Simulation summary

According to LDA, BaPb5 (P6/mmm) has a density of states within about 0.2 eV of the Fermi level of 0.478 states/eV per atom. According to HSE06, Cu4Zn3 (Immm) has a density of states within about 0.2 eV of the Fermi level of 0.232 states/eV per atom. At the HSE06 level, Ge3SiC2 (Cm) shows a density of states within about 0.2 eV of the Fermi level of 0.032 states/eV per atom. At the GGA-PBEsol level, TiCo7 (P-6m2) (+1.5% isotropic strain within the (0001) plane) (remark: doubtful) shows a density of states within about 0.2 eV of the Fermi level of 1.092 states/eV per atom, a spin polarisation near the Fermi level of -57.50 %, a largest spin moment on one atom of 1.539 μB, an energy relative to the unstrained cell of 6.451 meV/atom and a mean in-plane stress, positive in tension of 6.162 GPa. At the r2SCAN+D3(BJ) level, WHf2SSe5 (Cm) shows a density of states within about 0.2 eV of the Fermi level of 0.461 states/eV per atom. According to v2-sregTM, Cu2SnTe3 (Imm2) (at a pressure of 1 GPa) has a density of states within about 0.2 eV of the Fermi level of 0.096 states/eV per atom. At the GGA-PBEsol level, Mn5CuGe2 (Amm2) (uniaxially strained by -1% along [010]) shows a density of states within about 0.2 eV of the Fermi level of 0.834 states/eV per atom, a spin polarisation near the Fermi level of 31.43 %, a largest spin moment on one atom of 1.921 μB, an energy relative to the unstrained cell of 0.859 meV/atom and a uniaxial stress, positive in tension of -2.327 GPa. According to LDA (VWN), BaAu5 (P6/mmm) has a density of states within about 0.2 eV of the Fermi level of 0.476 states/eV per atom. According to rev-vdW-DF2, Ge3S2Te4 (P3m1) (at 2 GPa) has a density of states within about 0.2 eV of the Fermi level of 0.649 states/eV per atom. According to optB88-vdW, WCd6 (Fm-3m) has a density of states within about 0.2 eV of the Fermi level of 0.621 states/eV per atom, a shear modulus (Hill average) of 39.95 GPa, a Young's modulus (Hill average) of 103.8 GPa, an elastic constant C11 of 120.2 GPa, an elastic constant C12 of 69.34 GPa and an elastic constant C44 of 54.07 GPa. At the GGA-PBEsol level, UAg2Ge2 (I4/mmm) shows a density of states within about 0.2 eV of the Fermi level of 1.533 states/eV per atom, a spin polarisation near the Fermi level of 74.36 % and a largest spin moment on one atom of 2.268 μB. At the GGA-PBEsol level, LaNiO3 (Imma) (-4.5% isotropic strain within the (001) plane) shows a density of states within about 0.2 eV of the Fermi level of 0.280 states/eV per atom, an energy relative to the unstrained cell of 45.03 meV/atom and a mean in-plane stress, positive in tension of -15.57 GPa.